{"compound": "YCo₂Sb₂", "space_group": "P4/nmm", "method": "r2SCAN", "ε″ (interband, 0.5 eV)": 34, "ε″ (interband, 0.75 eV)": 29, "ε″ (interband, 1 eV)": 22, "ε″ (interband, 1.25 eV)": 18, "ε″ (interband, 1.5 eV)": 17, "ε″ (interband, 2 eV)": 14}
{"compound": "Nb₆NiAs₂", "space_group": "P6̄2m", "method": "r2SCAN", "ε″ (interband, 3 eV)": 18, "ε″ (interband, 5 eV)": 11}
{"compound": "LaGaBi₂", "space_group": "P6/mmm", "method": "r²SCAN+rVV10", "ε″ (interband, 3 eV)": 18, "ε″ (interband, 5 eV)": 8.5}
{"compound": "CaNi₅Al₇", "space_group": "Imm2", "method": "r2SCAN", "ε″ (interband, 3 eV)": 15, "ε″ (interband, 5 eV)": 9.1}
{"compound": "Ti₅Ir₃", "space_group": "P4/mmm", "method": "r2SCAN", "ε″ (interband, 0.5 eV)": 63, "ε″ (interband, 0.75 eV)": 45, "ε″ (interband, 1 eV)": 39, "ε″ (interband, 1.25 eV)": 41, "ε″ (interband, 1.5 eV)": 28, "ε″ (interband, 2 eV)": 30}
{"compound": "ScMg₂Rh₂", "space_group": "Cmmm", "method": "r2SCAN", "ε″ (interband, 0.5 eV)": 33, "ε″ (interband, 0.75 eV)": 45, "ε″ (interband, 1 eV)": 46, "ε″ (interband, 1.25 eV)": 35, "ε″ (interband, 1.5 eV)": 23, "ε″ (interband, 2 eV)": 12}
{"compound": "Sc₅MgPt₆", "space_group": "Immm", "method": "r2SCAN", "ε″ (interband, 0.5 eV)": 70, "ε″ (interband, 0.75 eV)": 26, "ε″ (interband, 1 eV)": 13, "ε″ (interband, 1.25 eV)": 7.7, "ε″ (interband, 1.5 eV)": 6.1, "ε″ (interband, 2 eV)": 5.8}
{"compound": "Sr₆IrCu", "space_group": "C2/m", "method": "r²SCAN+rVV10", "ε″ (interband, 0.5 eV)": 44, "ε″ (interband, 0.75 eV)": 32, "ε″ (interband, 1 eV)": 24, "ε″ (interband, 1.25 eV)": 21, "ε″ (interband, 1.5 eV)": 15, "ε″ (interband, 2 eV)": 8.5}
{"compound": "Zr2Mn3Ni", "space_group": "R-3m", "method": "r2SCAN", "ε″ (interband, 3 eV)": 15, "ε″ (interband, 5 eV)": 9.1}
{"compound": "LaScIn₂", "space_group": "P4/mmm", "method": "r2SCAN", "ε″ (interband, 3 eV)": 9.9, "ε″ (interband, 5 eV)": 8.7}
{"compound": "AgGeTeS", "space_group": "Cm", "method": "r²SCAN+rVV10", "ε″ (interband, 3 eV)": 8.0, "ε″ (interband, 5 eV)": 8.6}
{"compound": "Hf₃TiP₄", "space_group": "P3m1", "method": "r2SCAN", "ε″ (interband, 3 eV)": 9.9, "ε″ (interband, 5 eV)": 9.8}
{"compound": "Ti₈C₃O₃N", "space_group": "R3̄m", "method": "r2SCAN", "ε″ (interband, 0.5 eV)": 94, "ε″ (interband, 0.75 eV)": 41, "ε″ (interband, 1 eV)": 32, "ε″ (interband, 1.25 eV)": 23, "ε″ (interband, 1.5 eV)": 19, "ε″ (interband, 2 eV)": 13}
{"compound": "BaZn4Sn12", "space_group": "Im-3", "method": "r2SCAN", "ε″ (interband, 0.5 eV)": 145, "ε″ (interband, 0.75 eV)": 128, "ε″ (interband, 1 eV)": 71, "ε″ (interband, 1.25 eV)": 42, "ε″ (interband, 1.5 eV)": 32, "ε″ (interband, 2 eV)": 26}
{"compound": "MgPtAu4", "space_group": "C2/c", "method": "r2SCAN", "ε″ (interband, 0.5 eV)": 89, "ε″ (interband, 0.75 eV)": 41, "ε″ (interband, 1 eV)": 21, "ε″ (interband, 1.25 eV)": 15, "ε″ (interband, 1.5 eV)": 13, "ε″ (interband, 2 eV)": 12}
{"compound": "CaCu₂Ge₂", "space_group": "P4/nmm", "method": "r2SCAN", "ε″ (interband, 3 eV)": 8.8, "ε″ (interband, 5 eV)": 7.8}
{"compound": "Sc₃Zr₃RuBi₂", "space_group": "P6̄2m", "method": "r2SCAN", "ε″ (interband, 0.5 eV)": 67, "ε″ (interband, 0.75 eV)": 51, "ε″ (interband, 1 eV)": 33, "ε″ (interband, 1.25 eV)": 22, "ε″ (interband, 1.5 eV)": 23, "ε″ (interband, 2 eV)": 18}
{"compound": "Mg₅Pd₆As", "space_group": "Cmmm", "method": "r2SCAN", "ε″ (interband, 3 eV)": 8.3, "ε″ (interband, 5 eV)": 5.6}
{"compound": "Y2In2AlSn3", "space_group": "Pmmm", "method": "r2SCAN", "ε″ (interband, 3 eV)": 12, "ε″ (interband, 5 eV)": 6.8}
{"compound": "Y₅Rh₄In", "space_group": "P4/mmm", "method": "r2SCAN", "ε″ (interband, 3 eV)": 11, "ε″ (interband, 5 eV)": 8.7}
{"compound": "LaNi₂Zn₉", "space_group": "I4₁/amd", "method": "r2SCAN", "ε″ (interband, 3 eV)": 13, "ε″ (interband, 5 eV)": 6.8}
{"compound": "Y₆ZnSi₂", "space_group": "Immm", "method": "r2SCAN", "ε″ (interband, 0.5 eV)": 46, "ε″ (interband, 0.75 eV)": 44, "ε″ (interband, 1 eV)": 29, "ε″ (interband, 1.25 eV)": 25, "ε″ (interband, 1.5 eV)": 20, "ε″ (interband, 2 eV)": 16}
{"compound": "CoIr2Ge4", "space_group": "C2/m", "method": "r2SCAN", "ε″ (interband, 3 eV)": 15, "ε″ (interband, 5 eV)": 13}
{"compound": "Cu₅ZnAl₂", "space_group": "P4/mmm", "method": "r2SCAN", "ε″ (interband, 3 eV)": 16, "ε″ (interband, 5 eV)": 6.1}
{"compound": "Sc₄MgAl₃", "space_group": "P4/mmm", "method": "r2SCAN", "ε″ (interband, 3 eV)": 11, "ε″ (interband, 5 eV)": 6.6}
{"compound": "ScMn₄Al₈", "space_group": "I4/mmm", "method": "r2SCAN", "ε″ (interband, 3 eV)": 13, "ε″ (interband, 5 eV)": 12}
{"compound": "PdPtAu", "space_group": "P3m1", "method": "r2SCAN", "ε″ (interband, 3 eV)": 9.6, "ε″ (interband, 5 eV)": 4.7}
{"compound": "Sc5Ir2Au2", "space_group": "Cmce", "method": "r2SCAN", "ε″ (interband, 3 eV)": 13, "ε″ (interband, 5 eV)": 8.2}
{"compound": "KNi₂In₉", "space_group": "P6/mmm", "method": "r2SCAN", "ε″ (interband, 0.5 eV)": 44, "ε″ (interband, 0.75 eV)": 49, "ε″ (interband, 1 eV)": 48, "ε″ (interband, 1.25 eV)": 56, "ε″ (interband, 1.5 eV)": 52, "ε″ (interband, 2 eV)": 26}
{"compound": "TaVAl₂", "space_group": "P4/mmm", "method": "r2SCAN", "ε″ (interband, 3 eV)": 14, "ε″ (interband, 5 eV)": 9.0}
{"compound": "Mg3Pd", "space_group": "P63/mmc", "method": "r2SCAN", "ε″ (interband, 3 eV)": 6.7, "ε″ (interband, 5 eV)": 2.2}
{"compound": "Ca₂Ni₃GaAs₄", "space_group": "P4̄m2", "method": "r2SCAN", "ε″ (interband, 0.5 eV)": 74, "ε″ (interband, 0.75 eV)": 35, "ε″ (interband, 1 eV)": 24, "ε″ (interband, 1.25 eV)": 16, "ε″ (interband, 1.5 eV)": 14, "ε″ (interband, 2 eV)": 9.9}